Computed values

trigonal Cd2PI (space group P3m1), biaxially strained by -2.4% in the (0001) plane, cell otherwise fixed; rev-vdW-DF2; energy relative to the unstrained cell: 12.68 meV/atom; mean in-plane stress, positive in tension: -2.609 GPa
reidite (ZrSiO4), biaxially strained by +2% in the (100) plane, cell otherwise fixed; PBEsol; lowest optical phonon at the zone centre (negative if imaginary): 181.4 cm⁻¹; mean electronic relative permittivity: 4.631; long-wavelength refractive index (mean over directions): 2.152 [experiment: unstrained ZrSiO4 (zircon, I41/amd): electronic permittivity = 3.84 (above 10^12 Hz), refractive index = 1.94 (at 589 nm, mean over optical directions)]